At the HSE06 ΔSCF on r2SCAN+rVV10 geometries level, a surface O atom (bonded to H and Ti, and to Ti of the adsorbate; 0.3 Å above the adsorbate-free surface's top heavy atom) beside the adsorbed product of the step O-H* + TiI4 → O-TiI3* + HI on anatase TiO2(001) hydroxylated to 4.7 terminal OH groups/nm² (0.78 nm⁻² coverage) (remark: its lab check passed, but had no case like this; the real surface's full reconstruction is left out; the product may have lower forms) shows a core-level O 1s binding energy (from the vacuum level of the adsorbate-free surface, calibrated to one measured line) of 537.28 eV and a core-level O 1s binding-energy shift (relative to the substrate's own line) of 1.52 eV.
According to r2SCAN ΔSCF on r2SCAN+rVV10 geometries, a surface O atom (bonded to H and In, and to In of the adsorbate; 0.8 Å above the adsorbate-free surface's top heavy atom) beside the adsorbed product of the step O-InMe2* + H2O → O-InMe(OH)* + CH4 (earlier: InMe3 binds at O-H and loses Me as CH4) on hydroxylated bixbyite In2O3(111), with 3.4 bridging OH per nm² (coverage 0.56 per nm²) (remark: its lab check passed, but had no case like this; the product may have lower forms) has a core-level O 1s binding energy (from the vacuum level of the adsorbate-free surface, calibrated to one measured line) of 535.83 eV, a core-level O 1s binding-energy shift (relative to the substrate's own line) of 1.96 eV, an initial-state part of the O 1s shift (relative to the substrate's own line) of 0.71 eV and a final-state (screening) part of the O 1s shift (relative to the substrate's own line) of 1.25 eV.
According to PBEsol ΔSCF on r2SCAN+rVV10 geometries, a surface O atom (bonded to 3 Hf, and to Si of the adsorbate; 1.4 Å below the adsorbate-free surface's top heavy atom) beside reacted SiCl4 (split into Cl3Si (on Hf and O) and Cl (with no bond to the surface)) on hydroxylated m-HfO2(-111) termination (per nm²: 2.3 terminal OH, 2.3 μ-OH, 2.3 H2O) (0.76 nm⁻² coverage) (remark: its lab check passed, but had no case like this; other products may be lower) has a core-level O 1s binding energy (from the vacuum level of the adsorbate-free surface, calibrated to one measured line) of 535.52 eV and a core-level O 1s binding-energy shift (relative to the substrate's own line) of 0.63 eV.
At the r2SCAN ΔSCF on r2SCAN+rVV10 geometries level, an O atom (bonded to C and Si; one of 3 alike) of intact adsorbed (3-aminopropyl)triethoxysilane on hydroxylated monoclinic ZrO2(-111), with 4.5 bridging OH per nm² (coverage 0.75 per nm²) (remark: its lab check passed, but had no case like this; a bond of the surface opens) shows a core-level O 1s binding energy (from the vacuum level of the adsorbate-free surface, calibrated to one measured line) of 537.62 eV, a core-level O 1s binding-energy shift (relative to the substrate's own line) of 2.96 eV, an initial-state part of the O 1s shift (relative to the substrate's own line) of 1.19 eV and a final-state (screening) part of the O 1s shift (relative to the substrate's own line) of 1.77 eV.
According to r2SCAN ΔSCF on r2SCAN+rVV10 geometries, an O atom (bonded to C, and to Si of the surface) of intact adsorbed CO2 on p(2×2) asymmetric-dimer phase of clean Si0.5Ge0.5(100) (0.82 nm⁻² coverage) (remark: one random arrangement of the alloy) has a core-level O 1s binding energy (from the vacuum level of the adsorbate-free surface, calibrated to one measured line) of 536.54 eV.
According to r2SCAN ΔSCF on r2SCAN+rVV10 geometries, an O atom (bonded to C, and to Ti of the surface) of intact adsorbed COS on clean C54 TiSi2(001) surface (0.64 nm⁻² coverage) (remark: its lab check passed, but had no case like this; the thin slab distorts; the surface is metastable, as it has a lower form; partly dissociated, with a bond stretched by over 18%) has a core-level O 1s binding energy (from the Fermi level, calibrated to one measured line) of 530.85 eV.
At the r2SCAN ΔSCF on r2SCAN+rVV10 geometries level, an O atom (bonded to 2 O) of intact adsorbed O3 on pristine In0.5Ga0.5As (110) facet (0.69 nm⁻² coverage) (remark: its lab check passed, but had no case like this; the alloy is an ordered stand-in; at best metastable, as a reacted form is lower; less sure, as electrons probably drifted into a level that the hole pulls down) shows a core-level O 1s binding energy (from the vacuum level of the adsorbate-free surface, calibrated to one measured line) of 538.08 eV.
According to r2SCAN ΔSCF, an O atom (bonded to 2 Hf at 2.03 to 2.17 Å and 1 Ti at 2.15 Å; bonded to the added Ti; 4.3 Å into the amorphous HfO2 from the electrode's outer plane) at Ti on Hf's site (2.1 Å into the amorphous HfO2 from the electrode's outer plane) in a stack of TiN(001)/a-HfO2/TiN(001) stack (remark: atoms' shifts narrowly missed their lab check; one small model of the interface; the stack has a lower, rebuilt form; the oxide's binding energies are probably too high) has a core-level O 1s binding energy (from the Fermi level, calibrated to one measured line) of 531.08 eV.
According to r2SCAN ΔSCF, an O atom (bonded to 3 Hf at 2.03 to 2.27 Å and 1 La at 2.28 Å; bonded to the added La; 3.4 Å into the amorphous HfO2 from the electrode's outer plane) at La on Hf's site (2.7 Å into the amorphous HfO2 from the electrode's outer plane) in a stack of Ti3AlC(001)/a-HfO2/Ti3AlC(001) stack (remark: atoms' shifts narrowly missed their lab check; one small model of the interface; the stack's own moments are left out; the oxide's binding energies are probably too high) has a core-level O 1s binding energy (from the Fermi level, calibrated to one measured line) of 531.14 eV.
According to HSE06 ΔSCF on r2SCAN+rVV10 geometries, a surface O atom (bonded to H, and to Si of the adsorbate; donating an H bond to O; 0.2 Å above the adsorbate-free surface's top heavy atom) beside reacted SiHCl3 (split into Cl3HOSi (with OH from the slab, with no bond to the surface) and H (on Ge)) on OH/H-terminated Ge(100)-(2×1) (one of each per dimer, all OH on the same side of the dimer row) (0.78 nm⁻² coverage) (remark: its lab check passed, but had no case like this; other products may be lower) has a core-level O 1s binding energy (from the vacuum level of the adsorbate-free surface, calibrated to one measured line) of 536.93 eV.
According to PBEsol ΔSCF on r2SCAN+rVV10 geometries, an O atom (in CO; bonded to C) of reacted Mo(CO)6 (split into C5MoO5 (on O) and CO (on W)) on p(2×1)-O/W(110) (0.5 ML, threefold hollow) (0.88 nm⁻² coverage) (remark: its lab check passed, but had no case like this; other products may be lower) has a core-level O 1s binding energy (from the Fermi level, calibrated to one measured line) of 531.25 eV.
At the HSE06 ΔSCF on r2SCAN+rVV10 geometries level, a surface O atom (bonded to H and Ga, and to Mo of the adsorbate; donating an H bond to O; 1.4 Å below the adsorbate-free surface's top heavy atom) beside the adsorbed product of the step O-MoF5* + H2O → O-MoF4(OH)* + HF (earlier: MoF6 binds at O-H and loses F as HF) on a-InGaZnO4 with OH coverage of 6.9 nm⁻² (0.86 nm⁻² coverage) (remark: its lab check passed, but had no case like this; one small patch, and a learned potential made the glass; the surface is metastable, as it has a lower form; the product may have lower forms) shows a core-level O 1s binding energy (from the vacuum level of the adsorbate-free surface, calibrated to one measured line) of 536.91 eV and a core-level O 1s binding-energy shift (relative to the substrate's own line) of 2.37 eV.